First-principles data

1. NbWS2Se2 [Pm]: r2SCAN+D3(BJ) electronic DOS in a window of about ±0.4 eV centered on the Fermi energy 0.348 states/eV per atom
2. PuTl3 [Pm-3m]: HSE03 electronic DOS in a window of about ±0.4 eV centered on the Fermi energy 1.011 states/eV per atom, largest local magnetic moment (spin contribution) 5.343 μB